{"compound": "GdAuAl", "space_group": "Pnma", "method": "PBE+U", "energy of formation [eV per atom]": -0.77}
{"compound": "Cu2LaBaO6", "space_group": "P4/mmm, #123", "method": "PBEsol", "remark": "doubtful: it includes the strain energy of another functional's geometry", "energy of formation [eV per atom]": -1.78}